Computed values

compound & symmetry & case & theory & remark & result \\
\hline
SrAlGaTe4 & I222 & - & GGA-PBEsol & doubtful & mean clamped-ion dielectric constant 9.150; n_avg (long-wavelength limit, mean over directions) 3.025 \\
Sr6AlFeO2 & Fm-3m & uniaxial strain ε = -1.5% along [111] & HSE & doubtful: the run may have ended in a false, metastable or unconverged electronic or spin state & highest spin magnetic moment among all atomic sites 3.438 μ_B \\
K2Li2SnSe4 & C2/m & - & HSE12 & - & conduction-band effective mass 0.23 m_0 \\
Sc2Cu2S2TeSe & Cm & - & N12 & - & formation enthalpy -1.03 eV/atom \\
CdPbF6 & R-3 & using the ZnPbF6 cell parameters & HSE12s & - & theoretical minimum vertical band gap 4.846 eV \\
InAl2As2Sb & Pm & - & SevenNet-0+D3(BJ) (machine-learned potential) & - & softest optical mode frequency at q = 0 (negative if unstable) 30.08 cm-1 \\
YFeB2O6 & R-3 & - & LDA+U & not the ground state & net magnetization 0.50 μB/atom \\
WTiSi & Pmmn & - & r²SCAN & - & volume per atom 15.4 Å³ per atom \\